r²SCAN-D4//ωB97X-D3(BJ) predicts that the gas-phase dissociative electron attachment e⁻ + MoCl(NCMe)2 → MoCl(NCMe)⁻ + MeCN (NCMe: acetonitrile) (remark: not checked against measurements) has a thermochemical threshold energy at 0 K of -0.57 eV. CCSD(T)//ωB97X-D3(BJ) predicts that the gas-phase dissociative ionization e⁻ + Ta(O)Me3 → TaMe3 + O⁺ + 2 e⁻ (remark: not checked against measurements; a ground state's spin is unsure) has a thermochemical threshold energy at 0 K of 22.22 eV. PBE0-D3(BJ)//ωB97X-D3(BJ) gives ion-pair production in the gas phase (e + In(OAc)₂ → In(OAc)⁺ + OAc⁻ + e) (remark: not checked against measurements) a thermochemical threshold energy at 0 K of 7.65 eV. CCSD(T)//ωB97X-D3(BJ) gives dissociative ionization of gas-phase GaHF by electron impact to give GaF⁺ + H + 2e⁻ (remark: not checked against measurements) a thermochemical threshold energy at 0 K of 11.43 eV. PBE0-D3(BJ)//ωB97X-D3(BJ) gives dissociative electron attachment to gas-phase H₂O yielding H⁻ and OH (remark: not checked against measurements) a thermochemical threshold energy at 0 K of 4.29 eV. B2GP-PLYP-D3(BJ)//ωB97X-D3(BJ) predicts that the gas-phase dissociative ionization e⁻ + Mo(O)H2 → Mo(O)H + H⁺ + 2 e⁻ (remark: not checked against measurements) has a thermochemical threshold energy at 0 K of 16.50 eV. B2GP-PLYP-D3(BJ)//ωB97X-D3(BJ) predicts that the gas-phase ion-pair dissociation e⁻ + TeOCl → TeCl⁺ + O⁻ + e⁻ (remark: not checked against measurements) has a thermochemical threshold energy at 0 K of 10.98 eV. B2GP-PLYP-D3(BJ)//ωB97X-D3(BJ) predicts that the gas-phase dissociative electron attachment e⁻ + SiMe(vinyl) → SiMe⁻ + C2H3 (remark: not checked against measurements) has a thermochemical threshold energy at 0 K of 2.88 eV. PBE0-D3(BJ)//ωB97X-D3(BJ) gives dissociative electron attachment to gas-phase SiH₂F₂ yielding SiH₂F⁻ + F (remark: not checked against measurements) a thermochemical threshold energy at 0 K of 5.16 eV. CCSD(T)//ωB97X-D3(BJ) predicts that dissociative ionization of gas-phase CHBr₃ by electron impact to give CBr₃⁺ + H + 2e⁻ has a thermochemical threshold energy at 0 K of 11.80 eV. ωB97M-V//ωB97X-D3(BJ) gives dissociative electron attachment to gas-phase Ti(SiCl₃)Cl₃ yielding Cl⁻ and Ti(SiCl₃)Cl₂ (remark: not checked against measurements) a thermochemical threshold energy at 0 K of -0.01 eV. ωB97M-V//ωB97X-D3(BJ) predicts that dissociative ionization of gas-phase SeI₂ by electron impact to give SeI⁺ + I + 2e⁻ (remark: not checked against measurements) has a thermochemical threshold energy at 0 K of 10.24 eV. r²SCAN-D4//ωB97X-D3(BJ) gives the gas-phase dissociative electron attachment e⁻ + Rh(allyl)2 → Rh(allyl) + allyl⁻ (remark: not checked against measurements) a thermochemical threshold energy at 0 K of 2.30 eV. B2GP-PLYP-D3(BJ)//ωB97X-D3(BJ) gives the gas-phase dissociative electron attachment e⁻ + BCpCl2 → BCpCl + Cl⁻ (remark: not checked against measurements) a thermochemical threshold energy at 0 K of 1.52 eV. CCSD(T)//ωB97X-D3(BJ) gives the gas-phase electron-impact dissociative ionization AlO₂ + e⁻ → O⁺ + AlO + 2e⁻ (remark: not checked against measurements) a thermochemical threshold energy at 0 K of 17.30 eV. ωB97M-V//ωB97X-D3(BJ) gives the gas-phase dissociative ionization e⁻ + Zr(vinyl)4 → Zr(vinyl)3 + C2H3⁺ + 2 e⁻ (remark: not checked against measurements) a thermochemical threshold energy at 0 K of 11.69 eV. ωB97M-V//ωB97X-D3(BJ) gives the gas-phase ion-pair formation e⁻ + YMeCl2 → YMeCl⁺ + Cl⁻ + e⁻ (remark: not checked against measurements) a thermochemical threshold energy at 0 K of 7.93 eV. r²SCAN-D4//ωB97X-D3(BJ) predicts that the gas-phase dissociative electron attachment e⁻ + (COF)2 → FCO⁻ (much stretched) + FCO (parent molecule: oxalyl fluoride) (remark: not checked against measurements) has a thermochemical threshold energy at 0 K of 1.35 eV. PBE0-D3(BJ)//ωB97X-D3(BJ) predicts that the gas-phase dissociative electron attachment e⁻ + Hf(OiPr)3 → Hf(OiPr)2⁻ + OiPr (remark: not checked against measurements) has a thermochemical threshold energy at 0 K of 4.69 eV. B2GP-PLYP-D3(BJ)//ωB97X-D3(BJ) gives the gas-phase dissociative electron attachment e⁻ + InH2Ph → InH2 + Ph⁻ (remark: not checked against measurements) a thermochemical threshold energy at 0 K of 2.23 eV. PBE0-D3(BJ)//ωB97X-D3(BJ) gives the gas-phase dissociative electron attachment e⁻ + GeH3(OMe) → GeH3⁻ + OCH3 (remark: not checked against measurements) a thermochemical threshold energy at 0 K of 1.91 eV. B2GP-PLYP-D3(BJ)//ωB97X-D3(BJ) predicts that the gas-phase electron-impact dissociative ionization NiBr₂ + e⁻ → Br⁺ + NiBr + 2e⁻ (remark: not checked against measurements) has a thermochemical threshold energy at 0 K of 14.30 eV. CCSD(T)//ωB97X-D3(BJ) predicts that the gas-phase ion-pair formation e⁻ + MgH(OH) → MgH⁺ + OH⁻ + e⁻ (remark: not checked against measurements) has a thermochemical threshold energy at 0 K of 9.96 eV. CCSD(T)//ωB97X-D3(BJ) predicts that dissociative ionization of gas-phase SiHClI₂ by electron impact to give SiHI₂⁺ + Cl + 2e⁻ (remark: not checked against measurements) has a thermochemical threshold energy at 0 K of 11.78 eV. r²SCAN-D4//ωB97X-D3(BJ) gives the gas-phase dissociative ionization e⁻ + c-C5HF7 → C5F7⁺ (SMILES FC1=[C]C(F)(F)C(F)(F)C1(F)F) (rearranged) + H + 2 e⁻ (parent molecule: 1,3,3,4,4,5,5-heptafluorocyclopentene) a thermochemical threshold energy at 0 K of 12.78 eV. B2GP-PLYP-D3(BJ)//ωB97X-D3(BJ) predicts that the gas-phase electron-impact dissociative ionization NbOCl₃ + e⁻ → O⁺ + NbCl₃ + 2e⁻ (remark: not checked against measurements) has a thermochemical threshold energy at 0 K of 21.41 eV. ωB97M-V//ωB97X-D3(BJ) predicts that the gas-phase ion-pair formation e⁻ + TeEtCl → TeCl⁻ + C2H5⁺ + e⁻ (remark: not checked against measurements) has a thermochemical threshold energy at 0 K of 7.85 eV. CCSD(T)//ωB97X-D3(BJ) gives the gas-phase ion-pair formation e⁻ + Ta(O)Me2 → TaMe2⁺ + O⁻ + e⁻ (remark: not checked against measurements) a thermochemical threshold energy at 0 K of 13.63 eV. B2GP-PLYP-D3(BJ)//ωB97X-D3(BJ) predicts that the gas-phase dissociative electron attachment e⁻ + SbCl2(OMe) → SbCl(OMe)⁻ + Cl (remark: not checked against measurements) has a thermochemical threshold energy at 0 K of 2.06 eV. CCSD(T)//ωB97X-D3(BJ) predicts that the gas-phase ion-pair dissociation e⁻ + SiF(OSiH₃) → Si(OSiH₃)⁺ + F⁻ + e⁻ (remark: not checked against measurements) has a thermochemical threshold energy at 0 K of 9.44 eV. B2GP-PLYP-D3(BJ)//ωB97X-D3(BJ) gives dissociative electron attachment to gas-phase SF₄Cl yielding F⁻ and SF₃Cl (remark: not checked against measurements) a thermochemical threshold energy at 0 K of -1.54 eV. ωB97M-V//ωB97X-D3(BJ) gives the gas-phase dissociative ionization e⁻ + SnCl3(NEt2) → SnCl3 + NEt2⁺ (rearranged) + 2 e⁻ (remark: not checked against measurements) a thermochemical threshold energy at 0 K of 7.62 eV.